DFT results

Zr2SnPtSe8, sheet | PET-OMAD-S (machine-learned potential) (remark: doubtful: the cell and its end members may not have kept one structure) | energy of mixing from ZrSnSe4 and ZrPtSe4 as such sheets: 5.915 meV/atom